Calculated properties

We ran r2SCAN on Si: silicon with 1 B and 1 P added, and 4 Si removed, structure 3b3748 and found that its energy from the start is -0.32 eV.
We ran r2SCAN on Al2O3: the α-Al2O3(0001) surface with 1 C, 1 F, 1 O and 1 H added, structure 6f44d2 and found that its energy from the start is -8.77 eV.
We ran PBEsol on AlN: AlN with 1 C added, and 1 Al and 2 N removed, in charge state +1, structure acd9c4 and found that its energy from the start is -0.87 eV.
When HfO2: polar orthorhombic HfO2 with 1 La and 1 Zr added, and 2 Hf and 1 O removed, in charge state −2, structure 9c6bd9 is calculated with PBEsol, the energy from the start is -0.39 eV.